transition-state theory on optB88-vdW//r2SCAN+rVV10 (no better than guessing on published processes) gives the initial uptake of Mo(CO)6 with no inhibitor on bare NiSi(010), in the setting Pnma, whose b is the shortest axis versus amorphous SiO2 with 4.1 OH per nm² (precursor at 10 Pa) (remark: r2SCAN+rVV10 missed its lab check on sticking probabilities; first steps on ideal surfaces, not a film's selectivity; one patch of a glass that a learned potential made; the slab has a lower form; this approach missed its lab check on selectivity) a log10 of the uptake rate ratio, NiSi(010) versus SiO2, 150 °C of 4.0, a log10 of the uptake rate ratio, NiSi(010) versus SiO2, 250 °C of 3.2 and a log10 of the uptake rate ratio, NiSi(010) versus SiO2, 350 °C of 2.0.